Calculated properties

DFT-PBEsol gives sulfur at a Σ5 (001) twist grain boundary in face-centered cubic iridium (with 1.35 solute atoms per square nanometre) (remark: the same calculation in r2SCAN missed its lab check) a min. E_seg, E(most stable segregation site) − E(most stable site in bulk Ir) of -1.63 eV.